Computed values

Sn substituting for Pt in PtTe [R-3m] (25% Sn) was studied in r²SCAN+D3(BJ), where its density of states within about 0.4 eV of the Fermi level equals 0.540 states/eV per atom.
A neutral Cu interstitial in HfCu2Al [P63/mmc] (32-atom cell) was studied in AM05, where its density of states within about 0.4 eV of the Fermi level equals 0.349 states/eV per atom.
Within TM, a neutral Ir interstitial in Y4Ir4Ga [C2/m] (27-atom cell) is found to have a density of states within about 0.4 eV of the Fermi level of 0.575 states/eV per atom.
Within r2SCAN meta-GGA, a neutral vacant Al site in BaSrAl4 [F-43m, No. 216] (calculated in a cell of 24 atoms) is found to have a density of states within about 0.4 eV of the Fermi level of 0.481 states/eV per atom.
Within HISS, Sr5Pd2Ag [Fmmm, No. 69] is found to have a density of states within about 0.4 eV of the Fermi level of 0.504 states/eV per atom.
BaV3O8 [R-3, No. 148] was studied in DFT (PBEsol), where its density of states within about 0.4 eV of the Fermi level equals 0.341 states/eV per atom, its spin polarisation near the Fermi level equals 88.65 % and its largest spin moment on one atom equals 0.728 μB.
Within WC, Cu7Al [Fm-3m, No. 225] is found to have a density of states within about 0.4 eV of the Fermi level of 0.291 states/eV per atom.
IrCo2Pt [P4/nmm] was studied in r2SCAN meta-GGA, where its density of states within about 0.4 eV of the Fermi level equals 0.912 states/eV per atom, its spin polarisation near the Fermi level equals -37.85 % and its largest spin moment on one atom equals 2.100 μB.
Within rSCAN, Mg4Hf3ZrRh4Ga4 [P-43m, No. 215] is found to have a density of states within about 0.4 eV of the Fermi level of 0.423 states/eV per atom.
Hf on the Ca site in Ca2Rh3CuSb4 [C222, No. 21] (substitution level 1/6) was studied in v2-sregTM, where its density of states within about 0.4 eV of the Fermi level equals 0.517 states/eV per atom.
A neutral vacant Au site in La2Au3Zn6 [P31m, No. 157] (calculated in a cell of 33 atoms) was studied in r2SCAN meta-GGA, where its density of states within about 0.4 eV of the Fermi level equals 0.552 states/eV per atom.
Within optB88-vdW, Nb2AsP [Cm] is found to have a density of states within about 0.4 eV of the Fermi level of 0.316 states/eV per atom.
Within DFT (PBEsol), Pt2PdF9 [P321, No. 150] (remark: doubtful: a missing or small moment may come from starting with too little spin, or none) is found to have a density of states within about 0.4 eV of the Fermi level of 0.454 states/eV per atom.
Pb on the Mg site in Mg2Pd3Sn3 [P63/mcm, No. 193] (substitution level 1/8) was studied in r²SCAN+SOC, where its density of states within about 0.4 eV of the Fermi level equals 0.335 states/eV per atom.
Within HSE06 hybrid DFT, BaCa3Al8 [Cm, No. 8] is found to have a density of states within about 0.4 eV of the Fermi level of 0.431 states/eV per atom.
Ca on the Y site in C15 YCo2 (substitution level 1/8) was studied in r2SCAN meta-GGA, where its density of states within about 0.4 eV of the Fermi level equals 0.820 states/eV per atom, its spin polarisation near the Fermi level equals -57.87 %, its net spin moment of the cell equals 17.09 μB and its largest spin moment on one atom equals 1.597 μB.